DFT results

Q: What does HSE06 give for TaCuSn [P63/mmc]?
A: The calculated E_g is 0.00 eV.

Task: estimate the rVV10 result for O₁₁V₂W₂ [R3̄m] (remark: doubtful).
Answer: m_h* (harmonic average over directions) 2.241 m_e

Q: What does LDA give for Y2AuO2 [I4/mmm]?
A: The volume is 16.8 Å3/atom.

Task: estimate the r2SCAN+rVV10 result for Sr2Mn2OTe2F2 [I4/mmm] (on the lattice of Sr2Mn2OSe2F2).
Answer: largest local spin magnetic moment μ_spin 4.026 Bohr magnetons